Computed values

Formula & Space group & Method & Result \\
\hline
tetragonal WMo & #129 & DFT (PBEsol) & in-plane ρλ product 7.494 10⁻¹⁶ Ω m²; bulk resistivity × MFP, c direction 7.818 10⁻¹⁶ Ω m² \\
C15 CaPt$_2$ & - & DFT (r2SCAN) & D(E) averaged from about 0.2 eV below to about 0.2 eV above E$_F$ 0.654 states/eV per atom \\